First-principles data

We ran r2SCAN on a single water molecule incorporated molecularly or as two hydroxyl groups in amorphous InGaZnO₄ with a low density of 4.75 g cm⁻³ (at a site beside a void where it rests at charge 0 as two hydroxyls, with O bonded to Zn at 2.00 Å, In at 2.30 Å, In at 2.51 Å, and O bonded to Zn at 2.01 Å, In at 2.19 Å, Fermi level at the conduction band minimum, against water vapour) (remark: a learned potential made the glass; not checked against measurements, and a related check on crystals missed; without dispersion; one site in one model) and found that its energy required to form the defect in charge state 0 is -1.13 eV.
When Si-doped polar orthorhombic HfO₂ (Pca2₁) with Si on 6.25% of cation sites (film orientation (001), biaxial strain -1%, one Hf₃₀Si₂O₆₄ SQS, switching path: uniform, via Pbcm, oxygen through the cation planes) is calculated with PBEsol (remark: the same calculation in r2SCAN+rVV10 missed its lab check; real films switch at far lower fields), the Ec (intrinsic, max. path slope, forward) is 19.3 MV/cm and the backward intrinsic coercive field (maximum-slope estimate from the switching path) is 19.1 MV/cm.
We ran PBEsol on Sc-doped tetragonal (P42/nmc) Hf₀.₅Zr₀.₅O₂ with Sc on 6.25% of cation sites and compensating vacancies on 1.56% of O sites (film constrained in plane to the (111) net of the polar phase, biaxially strained by +3%, own lowest-energy orientation, alloy modeled by one Hf₁₅Zr₁₅Sc₂O₆₃ SQS) (remark: not checked against measurements; the tetragonal cell is distorted, and is tetragonal only on average) and found that its shortest edge length of the pseudo-cubic unit cell is 5.088 angstrom, its middle pseudocubic lattice parameter is 5.130 angstrom and its largest pseudocubic lattice parameter is 5.215 angstrom.
When an indium-on-magnesium substitution in magnesium monoxide (MgO) (Fm3̄m) (charge +1, defect conc. 1E20 cm-3, w/o free-carrier scattering) is calculated with r²SCAN + T-matrix and Boltzmann transport (remark: this method missed its lab check on dopants that give free carriers; the defect's scattering is probably a little low), the phonon thermal conductivity kph at 300 K for a Casimir length of 20 nm is 16.8 W/m·K, the phonon thermal conductivity kph at 300 K for a Casimir length of 100 nm is 25.4 W/m·K and the phonon thermal conductivity kph at 300 K for a Casimir length of 1000 nm is 33.0 W/m·K.
When SrIn3 (P63/mmc) (r2SCAN structure) is calculated with r²SCAN+SOC, the average carrier speed at the Fermi level is 7.21 ×10⁵ m/s.
We ran r2SCAN on O-adsorbed fcc Ir(100), 1 O atom per simulation cell (A = 118 Å² per surface cell) (remark: not checked against measurements) and found that its fraction of reflected electrons with conserved in-plane wavevector is 0.77 and its fraction of electrons reflected into a different band is 0.24.
When the gas-phase reaction [Y(NMe2)3]2 → 2 Y(NMe2)3 is calculated with PBE0-D3(BJ) (remark: not checked against measurements), the 298 K dissociation enthalpy is 241.4 kJ mol⁻¹ and the ΔrS(298 K, 1 bar) is 192 J/(mol K).
When the reaction Ru(tmm)(CO)3(g) + 3 [AlH(CH3)2]2(g) → RuAl6(s) + CH3C(CH2)CH3(g) + 3 CO(g) + 2 H2(g) + 12 CH3(g) (tmm: trimethylenemethane) is calculated with rev-vdW-DF2 (remark: this method missed its lab check, putting depositions too far uphill), the reaction energy without zero-point or thermal corrections is 22.47 eV, the reaction Gibbs energy at 200 °C with all gaseous species at partial pressures of 1 bar is 12.07 eV, the reaction Gibbs energy at 300 °C with all gaseous species at partial pressures of 1 bar is 10.16 eV and the reaction Gibbs energy at 400 °C with all gaseous species at partial pressures of 1 bar is 8.26 eV.
When MoI₃* on the Mo/N-terminated β-Mo₂N(001) surface is calculated with rev-vdW-DF2 (remark: some starts fell apart, so it may be short-lived), the closest Mo(ads)–N(surf) contact is 1.94 angstrom, the nearest-neighbor distance from adsorbate Mo to surface Mo is 2.62 angstrom, the closest I(ads)–Mo(surf) contact is 2.81 angstrom and the r_max(Mo–I), adsorbate-internal bonds is 3.19 angstrom.
We ran ωB97M-V/SMD//B3LYP-D4 on the breaking of the silicon-silicon bond in SiF₃-SiH₃ (a molecular model of silicon) by the F⁻ ion in water (plus 3 explicit H2O, etchant conc. 1 M, proceeding associatively) (remark: this method missed its lab check) and found that its Gibbs free energy of association of the separated reactants into the reactant complex at 25 °C is 40.4 kJ mol⁻¹, its ΔG of the first intermediate (adduct) vs. separated reactants at 25 °C is -23.2 kJ mol⁻¹, its G_rel(TS2) at 25 °C (Si–O bond making, isolated reactants = 0) is -5.6 kJ mol⁻¹, its free energy of intermediate 2 (an adduct) with respect to the isolated reactants at 25 °C is -11.5 kJ mol⁻¹, its Gibbs energy of the third transition state relative to the separated reactants (Si-Si breaks and 2 H transfers, 25 °C) is 51.2 kJ/mol and its Gibbs free energy of the product complex relative to the separated reactants at 25 °C is -141.0 kJ mol⁻¹.
We ran r²SCAN ΔSCF on a Zn atom (with a share of the trapped electrons; neighbours O at 2.03, 2.10 and 2.18 Å; nearest metal Ga at 2.50 Å; 4.5 Å from the defect) at interstitial H (charge -1; as a hydroxyl; nearest metals Zn at 2.5 Å, In at 2.7 Å, In at 2.8 Å, Ga at 2.9 Å and Zn at 2.9 Å) in amorphous 2:2:1 indium-gallium-zinc oxide (remark: not checked against measurements; a learned potential made the glass; it may ionize in a larger cell; metals trap two of the electrons, and in HSE06 such forms are almost never as stable as charge +1; includes a lasting rearrangement of the glass; without the cell's charged background, about 0.2 eV higher per unit of positive charge) and found that its ΔBE(Zn 2p) relative to the Zn mean in the defect-free film is -0.19 eV.
When loss of one N atom from adsorbed CH₃N to the surface, forming CH₃* and N*, on Si-terminated TaSi₂(101̄2) is calculated with r²SCAN+rVV10//rev-vdW-DF2 (remark: not checked against measurements; the surface itself rearranges), the reaction energy with each species adsorbed separately is -0.41 eV.
We ran PBEsol on ZnO, layered hexagonal, buckling suppressed by constraint, cation-site dopants Na (25%) and Ga (25%) (fully relaxed, single Zn₂₄Na₁₂Ga₁₂O₄₈ SQS) (remark: not checked against measurements) and found that its E − Ewz is 55.3 meV per formula unit.
We ran HSE06 on r²SCAN geometries on Zr-doped β-Ga₂O₃ (C2/m, 4.17% of Ga sites substituted, 1.6×10²¹ cm⁻³) (neutral dopants periodically arranged on Cs sites with 6-fold oxygen coordination, undoped lattice constants from r2SCAN, SOC omitted) (remark: not checked against measurements) and found that its EF − EC is 1.385 eV.
When an O atom (bonded to 2 In, 1 Ga and 1 Zn; 3.16 Å from the defect) at interstitial H (charge -1; as a hydroxyl; nearest metals Zn at 2.3 Å, Zn at 2.4 Å, Ga at 2.5 Å, Ga at 2.6 Å and In at 2.6 Å) in amorphous In-Ga-Zn oxide (In:Ga:Zn = 3:1:1) is calculated with r2SCAN (remark: not checked against measurements; a learned potential made the glass; it may ionize in a larger cell; metals trap two of the electrons, and in HSE06 such forms are almost never as stable as charge +1; without the cell's charged background, about 0.2 eV higher per unit of positive charge; with the core hole its sign may differ), the O 1s binding energy shift in the initial-state approximation, relative to the O mean in the pristine film is 0.29 eV and the initial-state O 1s core-level shift (CLS) from the same atom's binding energy in the pristine structure is 0.02 eV.
When a fluorine-on-oxygen substitution in rutile (titanium(IV) oxide) (charge 0, spin 1/2, about Cs symmetry, nucleus: O with 3 Ti at 1.90 to 2.04 Å, 2.04 Å from the atom with the most spin) is calculated with HSE06, the isotropic ¹⁷O HFCC is 3.66 MHz, the A_dip(¹⁷O) (A∥ = A_iso + 2A_dip) is -1.57 MHz, the spin density integrated over the atom's Voronoi cell is 0.014 electrons, the spin-up minus spin-down s occupation in the atom's PAW sphere is -0.001 electrons and the p contribution to the site's PAW-sphere spin magnetisation is -0.002 electrons.